Calculated properties

Al₈HfSc₃ (#156), neutral interstitial carbon atom, 36-atom supercell, elemental reference states by HSE06 (remark: doubtful: it includes the strain energy of another functional's geometry) → defect formation energy 1.56 eV
ordered NbWS₁.₅Se₂.₅ (#6), neutral antisite sulfur on the selenium sublattice (site 5 of 5), 24-atom supercell, elemental reference states by MS-PBEl (remark: doubtful: it includes the strain energy of another functional's geometry) → defect formation energy -0.31 eV